First-principles data

Ca2CuGa7 intermetallic (space group P-4m2); r2SCAN meta-GGA; unscreened Drude plasma frequency ħω_p 5.01 eV; lowest principal unscreened plasma frequency 2.32 eV; energy of the lowest plasmon mode 13.50 eV; fraction of incident sunlight absorbed by an opaque specimen 39 %; visible light transmission (VLT) through a 10 nm film 15 %; hyperbolic bandwidth 0.13 eV
cesium strontium neptunium oxide (Cs2SrNpO6) (space group Fm-3m); r2SCAN meta-GGA; unscreened Drude plasma frequency ħω_p 0.79 eV; energy of the lowest plasmon mode 0.80 eV; transparency bandwidth above the plasmon resonance 0.87 eV; fraction of incident sunlight absorbed by an opaque specimen 82 %; visible light transmission (VLT) through a 10 nm film 84 %; avg. Im ε_inter for λ from 800 to 2500 nm 0.44
Sc6Ni16Ga7 intermetallic (space group Fm-3m); r2SCAN meta-GGA; unscreened Drude plasma frequency ħω_p 3.09 eV; energy of the lowest plasmon mode 14.44 eV; −ε1/ε2 at 633 nm 0.41; fraction of incident sunlight absorbed by an opaque specimen 37 %; visible light transmission (VLT) through a 10 nm film 29 %; avg. Im ε_inter for λ from 800 to 2500 nm 38
anti-ThCr2Si2-type La2BiO2; r2SCAN meta-GGA; unscreened Drude plasma frequency ħω_p 4.14 eV; lowest principal unscreened plasma frequency 0.16 eV; energy of the lowest plasmon mode 2.02 eV; transparency bandwidth above the plasmon resonance 0.61 eV; fraction of incident sunlight absorbed by an opaque specimen 52 %; visible light transmission (VLT) through a 10 nm film 92 %
NiPdAgIn intermetallic (space group F-43m); r2SCAN meta-GGA; unscreened Drude plasma frequency ħω_p 6.56 eV; energy of the lowest plasmon mode 10.82 eV; −ε1/ε2 at 633 nm 0.50; fraction of incident sunlight absorbed by an opaque specimen 34 %; visible light transmission (VLT) through a 10 nm film 30 %; avg. Im ε_inter for λ from 800 to 2500 nm 14
Sc2Rh2Ga3 intermetallic (space group C2/m); r2SCAN meta-GGA; unscreened Drude plasma frequency ħω_p 3.98 eV; lowest principal unscreened plasma frequency 3.48 eV; energy of the lowest plasmon mode 14.92 eV; −ε1/ε2 at 633 nm 0.09; fraction of incident sunlight absorbed by an opaque specimen 43 %; visible light transmission (VLT) through a 10 nm film 31 %
strontium nickel silicide (SrNi5Si2) (space group Immm); r2SCAN meta-GGA; unscreened Drude plasma frequency ħω_p 3.76 eV; lowest principal unscreened plasma frequency 2.88 eV; energy of the lowest plasmon mode 16.22 eV; −ε1/ε2 at 633 nm 0.45; fraction of incident sunlight absorbed by an opaque specimen 38 %; visible light transmission (VLT) through a 10 nm film 30 %
K2SrInAs2 (space group Pmc21); r2SCAN+rVV10; unscreened Drude plasma frequency ħω_p 1.65 eV; lowest principal unscreened plasma frequency 0.48 eV; energy of the lowest plasmon mode 0.86 eV; interband transition threshold 1.07 eV; transparency bandwidth above the plasmon resonance 0.21 eV; fraction of incident sunlight absorbed by an opaque specimen 70 %